First-principles data

## Au$_{3}$GaSn(001) surface (space group #11), 8.6 Å thick
r²SCAN+SOC results
workfunction: 4.44 eV

## TiTa$_{3}$Mo$_{4}$ (space group #123)
HSE06 results
density of states N(E) averaged over approximately E$_{F}$ ± 0.4 eV: 0.859 states/eV per atom

## WPO$_{5}$ (space group #15), Cl substitutional on O ($\mathrm{Cl_{O}}$) (site 2 of 3), substitution level 1/20
r2SCAN results
substitutional energy: 3.67 eV

## CoPtNiSi₃ (space group R3m, #160), (11-20) face, 5.6 Å thick film
HSE06 results
computed E$_{gap}$: 0.00 eV

## HfTa$_{2}$MoC$_{4}$ (space group #119), Sn substitutional on Ta ($\mathrm{Sn_{Ta}}$) (site 1 of 2), 10% Sn doping
r2SCAN results
density of states N(E) averaged over approximately E$_{F}$ ± 0.4 eV: 0.322 states/eV per atom

## SrPd$_{2}$GaSn (space group #129), neutral Pd vacancy ($\mathrm{V_{Pd}}$) (4-fold site), relative to the pure elements, supercell of 30 atoms
MS0 results
remark: doubtful: it includes the strain energy of another functional's geometry
formation enthalpy: 1.29 eV

## Sc$_{2}$AsTe (space group #166), Br substitutional on Te ($\mathrm{Br_{Te}}$), substitution level 1/7
PBEsol results
substitutional energy: 0.03 eV

## Ti$_{5}$ReMo$_{2}$ (space group #25)
r²SCAN+SOC results
ΔH$_{f}$: -0.11 eV per atom